DFT results

formula  symmetry  lab value  functional  result
RbInSi2Te6  P1, no. 1  -  r2SCAN+rVV10  ρ 4.80 g/cc; decomposition energy (negative if stable) -5 meV/atom; E_coh 3.23 eV atom⁻¹
TlCuHfTe3  Cmcm  -  r2SCAN+rVV10  ρ 8.28 g/cc; decomposition energy (negative if stable) -6 meV/atom; E_coh 4.07 eV atom⁻¹
SrSiH  R-3m, no. 166  -  r2SCAN  heat of formation -0.5 eV atom⁻¹
BaZnSn  P63/mmc, no. 194  -  PBEsol  electrical resistivity at 300 K 68 μΩ-cm
Hf3Zr3RhIn2  P-62m  -  r2SCAN  average volume per atom 22 Å^3/atom
L10 VIr  -  -  r2SCAN  heat of formation -0.6 eV atom⁻¹
GdCo12B6  R-3m, no. 166  ordered moment = 6.9 μB (for Gd, 4 K, neutron diffraction), saturation moment per atom = 0.111 μB (SrNi12B6 type, 4.2 K)  r2SCAN  largest atomic magnetic moment 7.14 μ_B; magnetic polarization J 0.16 T; Fermi-level spin polarization magnitude 29 %; lowest energy among non-FM spin configurations, referenced to FM -10 meV per magnetic atom
Ga3O3(BO3)  P63/m, no. 176  -  r2SCAN  decomposition energy (negative if stable) 34 meV/atom